[RPBE harmonic vibrations] Pt/Re/Ru(0001) at −2% strain, 220 °C: M-CO stretch of atop CO = 454 cm⁻¹, C-O stretch of atop CO = 2067 cm⁻¹